Simulation summary

## wurtzite CoO(0001) with 5.7 bridging OH per nm² (a model of cobalt's native oxide), reaction Ru(tmm)(CO)3 → C7H5O3Ru* + H* (by C-H scission, and then H2O leaves to the gas; Ru(tmm)(CO)3 = tricarbonyl(trimethylenemethane)ruthenium) at a full inhibitor layer of aniline (bound by aniline + OH* → C6H6N* + H2O; 3.6 per nm²), 1.40 nm² cell
rev-vdW-DF2//r2SCAN+rVV10 results
remark: not checked against measurements; from a constrained structure, not a true saddle; this method nearly closes the oxide's gap
ΔE‡ relative to the separated reactants: 1.28 eV
ETS − EIS, with the adsorbed state as initial state (IS): 1.84 eV
change in transition-state energy due to the inhibitor (inhibited − uninhibited, most favorable site on each): 0.94 eV

## clean (100)-oriented TiN surface, reaction [C6H6N]* + Cu(dmap)2 → dmap* + [C6H6N]Cu(dmap) (Cu(dmap)2 = bis(1-dimethylamino-2-propoxo)copper) at a full inhibitor layer of aniline (bound by aniline → C6H6N* + ½ H2; 4.5 per nm²), simulation cell cross-section 1.78 nm²
optB88-vdW//r2SCAN+rVV10 results
remark: not checked against measurements; from a constrained structure, not a true saddle; its electronic state is in doubt
ΔE‡ relative to the separated reactants: 4.39 eV
ETS − EIS, with the adsorbed state as initial state (IS): 5.37 eV

## OH-covered m-HfO2(-111) (terminal hydroxyls: 2.3 nm⁻², bridging hydroxyls: 2.3 nm⁻²), reaction O-H* + HfCl4 → O-HfCl3* + HCl at a full inhibitor layer of butanethiol (bound by BuSH + OH* → C4H9S* + H2O; 3.8 per nm²), simulation cell cross-section 1.31 nm²
ωB97M-V//r2SCAN+rVV10 results
remark: not checked against measurements; from a constrained structure, not a true saddle; the true top may be higher
ΔE‡ relative to the separated reactants: 0.43 eV
ETS − EIS, with the adsorbed state as initial state (IS): 1.68 eV
change in transition-state energy due to the inhibitor (inhibited − uninhibited, most favorable site on each): 3.02 eV

## bare W(110), reaction Ru(EtCp)2 → C14H17Ru* + H* (by C-H scission; Ru(EtCp)2 = bis(ethylcyclopentadienyl)ruthenium) at a full inhibitor layer of aniline (bound by aniline → C6H6N* + ½ H2; 2.7 per nm²), less one molecule per cell,, 1.48 nm² cell
rev-vdW-DF2//r2SCAN+rVV10 results
remark: not checked against measurements; a higher saddle may lie on the way; a spectator ligand has slipped on or left its metal; an unconfirmed saddle
ΔE‡ relative to the separated reactants: -0.17 eV
ETS − EIS, with the adsorbed state as initial state (IS): 0.77 eV
change in transition-state energy due to the inhibitor (inhibited − uninhibited, most favorable site on each): 3.29 eV